DFT results

## amorphous SiO2 film surface with an areal OH density of 4.1/nm², HfCl4 adsorbed on a full inhibitor layer of (dimethylamino)dimethyl(octyl)silane (bound by SiMe2(nOct)(NMe2) + H* → SiC10H23* + C2H7N; 2.8 per nm²), 1.45 nm² supercell, gas pressure 10 Pa
transition-state theory on rev-vdW-DF2//r²SCAN+rVV10 results
remark: not checked against measurements; one patch of a glass that a learned potential made; the slab has a lower form; with estimated vibrations
log10(equilibrium coverage) of the molecularly adsorbed species at 250 °C, as a fraction of sites and with reactions neglected: -8.0

## clean (0001) surface of ruthenium, bis(ethylcyclopentadienyl)ruthenium adsorbed on a full inhibitor layer of 1-hexene (bound by BuCHCH2 → C6H11* + ½ H2; 4.4 per nm²), 1.57 nm² supercell, gas pressure 10 Pa
transition-state theory on rev-vdW-DF2//r²SCAN+rVV10 results
remark: not checked against measurements; with estimated vibrations
log10(equilibrium coverage) of the molecularly adsorbed species at 250 °C, as a fraction of sites and with reactions neglected: -9.5

## amorphous HfO2 with 6.7 OH per nm², reaction O-H* + HfCl4 → O-HfCl3* + HCl at a full inhibitor layer of benzotriazole (bound by benzotriazole + OH* → C6H4N3* + H2O; 4.2 per nm²), less one molecule per cell,, 1.19 nm² cell, gas at 10 Pa
transition-state theory on rev-vdW-DF2//r²SCAN+rVV10 results
remark: not checked against measurements; an unconfirmed saddle; one patch of a glass that a learned potential made; with estimated vibrations
log10 of the net turnover frequency in s⁻¹ at 150 °C, neglecting competing reactions: -4.7
log10 of the net turnover frequency in s⁻¹ at 250 °C, neglecting competing reactions: -4.1
log10 of the net turnover frequency in s⁻¹ at 350 °C, neglecting competing reactions: -3.8

## bare TiN(100), diethylzinc adsorbed on a full inhibitor layer of aniline (bound by aniline → C6H6N* + ½ H2; 4.5 per nm²), less one molecule per cell,, 1.78 nm² cell
transition-state theory on optB88-vdW//r²SCAN+rVV10 results
remark: not checked against measurements; its electronic state is in doubt; with estimated vibrations
E_a(molecular desorption, 250 °C) in the Arrhenius rate law: 0.84 eV
150 °C rate constant for desorption as the intact molecule, as log10(k/s⁻¹): 6.9
250 °C rate constant for desorption as the intact molecule, as log10(k/s⁻¹): 8.9
350 °C rate constant for desorption as the intact molecule, as log10(k/s⁻¹): 10.1